Q: What does rev-vdW-DF2 give for Ru(0001): cyclo[CH$_2$CH$_2$CH$_2$CH$_2$CHCH]* → cyclo[CH$_2$CH$_2$CH$_2$CHCHCH]* + H*?
A: The breaking C-H bond distance at the TS is 1.45 angstrom, the absolute value of the transition-state imaginary frequency, frozen slab is 762 cm^-1, the net adsorbate charge at the transition state from Bader analysis is -0.23 e and the zero-point energy correction to the forward activation energy is -0.13 eV.